Calculated properties

A neutral Ti vacancy in TiSi₃O₈ (P2/m) (48-atom cell, from the pure elements) was studied in DFT (PBEsol), where its ΔE_f equals 13.47 eV.